DFT results

v2-sregTM predicts that the calcium germanide Ca5Ge3 [I4/mcm] (remark: doubtful: the average over energy may be far from the value at the Fermi level itself, and can even change the other way) has a near-Fermi-level density of states (DOS, window half-width ≈ 0.4 eV) of 0.521 states/eV per atom.

r2SCAN predicts that Fe_Nb in lithium niobite (LiNbO2) (1 in 8) has a unit-cell edge length a of 2.896 Å, a lattice parameter c of 10.38 Å, an average distance from the impurity site to the 6 nearest atoms of 2.144 Å and a volume change per atom of -0.812 %.

GW (G0W0 from HSE06) gives Cd_Zn in CaZnTeO5 [C2/c] (1 in 4) a computed largest eigenvalue gap in the neighborhood of the Fermi level of 4.654 eV and a computed highest occupied to lowest unoccupied eigenvalue gap of 4.654 eV.

evGW0@r2SCAN gives Tl substituting for Cs in Cs2CoS2F [P-3m1] (1 in 8) a computed largest eigenvalue gap in the neighborhood of the Fermi level of 1.777 eV and a computed highest occupied to lowest unoccupied eigenvalue gap of 1.777 eV.

PET-MAD-S 1.6 (machine-learned potential) gives CuAuSn [F-43m] an enthalpy of formation of -0.01 eV per atom.

rVV10 predicts that IrS2O8 [C2/m] has a largest atomic spin magnetic moment of 0.483 μB.

r2SCAN gives Sn2BiSbSe2S3 [Cm] a mass per unit volume of 5.451 g/cm3, a mean nearest-neighbor separation of 2.643 Å, a unit-cell edge length a of 13.11 Å, a b-axis length of 5.810 Å, a lattice parameter c of 9.244 Å and a ∠(a, c) of the conventional cell of 134.6 °.

r2SCAN+SOC predicts that the (100) surface of Ta5Pt [C2/m] (14.4 Å film) has a near-Fermi-level density of states (DOS, window half-width ≈ 0.2 eV) of 0.920 states/eV per atom.

PBEsol predicts that Ti6RuCo3Cu2 [P4mm] has a near-Fermi-level density of states (DOS, window half-width ≈ 0.4 eV) of 1.075 states/eV per atom, a spin polarization near the Fermi level of 0.80 % and a largest atomic spin magnetic moment of 0.402 μB.

PBEsol predicts that a (100)-oriented surface of intermetallic U2Co2In [P4/mbm] (14.6 Å film) has a net magnetization of 0.22 μB/atom.

PBEsol predicts that a (11-20) film of Mg2PbS3 (about 8 Å thick (on the ordered crystal's own axes), with Hg for the outermost Pb) has an E_vac − E_CBM of 4.92 eV.

PBEsol predicts that Br_Cl in AcSCl [F-43m] (1 in 16) has a computed largest eigenvalue gap in the neighborhood of the Fermi level of 3.480 eV and a computed highest occupied to lowest unoccupied eigenvalue gap of 3.480 eV.

PBEsol gives Co_Ru in intermetallic RuGa2 [Fddd] (1 in 16) (remark: doubtful: the moment doesn't fit the electron count, so bands are partly filled on this k-mesh) a computed highest occupied to lowest unoccupied eigenvalue gap of 0.000 eV.

PBEsol predicts that intermetallic TaTiWMo5 [P4_2/mmc] has an isotropic aggregate V_S of 2.982 km/s and a θ_D^el of 397.9 K.

PBEsol predicts that a neutral H interstitial in ScHfPt6 [P4/mmm] (32-atom cell, from the pure elements) has an E_form of 0.29 eV.

rSCAN gives the ruthenium aluminum phosphide Ru6Al5P [C2/m] a near-Fermi-level density of states (DOS, window half-width ≈ 0.4 eV) of 0.550 states/eV per atom.

PBEsol gives intermetallic Fe2Co3Pd2 [C2/m] a net magnetization of 1.59 μB/atom.

optB88-vdW gives the lanthanum iridium nickel phosphide La2Ir3NiP4 [P-4m2] a near-Fermi-level density of states (DOS, window half-width ≈ 0.4 eV) of 0.565 states/eV per atom.

LDA gives a (101)-oriented surface of intermetallic Y5Au4Al [P4/mmm] (13.9 Å film) a near-Fermi-level density of states (DOS, window half-width ≈ 0.2 eV) of 0.767 states/eV per atom.

LDA predicts that N_C in Zr3C2S [P6_3/mmc] (1 in 16) has a near-Fermi-level density of states (DOS, window half-width ≈ 0.4 eV) of 0.247 states/eV per atom.

PBEsol gives the magnesium nickel phosphide MgNiP [P4/nmm] (remark: without LO-TO splitting) an ω_max(Γ) of 354 cm⁻¹.

PBEsol gives Ag substituting for Mg (site 3 of 3) in Mg5ZnO6 [R3] (1 in 20) a total spin moment m_s of the cell of 1 μB and a largest atomic spin magnetic moment of 0.355 μB.

r2SCAN predicts that the (010) surface of Ta5Pd [Cmmm] (6.7 Å film) has a mean nearest-neighbor separation of 2.753 Å, a slab thickness between the outermost nuclei of 4.460 Å and a shortest interatomic distance d_min of 2.729 Å.

MS2 gives a sheet of SnBr2 [P-3m1] (1 layer) an ionisation energy of 6.57 eV.